First-principles data

crystal; system; functional; remark; chemical shift of the O K absorption edge onset vs. the same atom with the defect absent [eV]; O K-edge absorption centroid shift relative to the same atom without the defect [eV]
low-density a-InGaZnO4 model with ρ = 5.53 g·cm⁻³; "O atom (neighbours Ga at 1.86 Å (which has 4 O), Zn at 2.01 Å (3 O), Zn at 2.04 Å (4 O), In at 2.56 Å (6 O); 2.45 Å from the defect) at an O vacancy (charge +2; the missing O was bonded to 2 Ga and 2 Zn; nearest metals Zn at 2.1 Å, Ga at 2.3 Å, Ga at 2.4 Å, Zn at 2.4 Å and Ga at 2.9 Å)"; r2SCAN with half a core hole; "such values missed their lab check; a learned potential made the glass"; -0.77; -0.26